Calculated properties

| compound | system | method | remark | ¹⁷O quadrupolar coupling constant C_Q [MHz] |
|---|---|---|---|---|
| amorphous InGaZnO4 | O atom (bonded to 2 In, 1 Ga and 1 Zn at 1.94 to 2.19 Å), defect-free, quenched sample 5 | LAK on r2SCAN geometries | such values missed their lab check; a learned potential made the glass | 2.00 |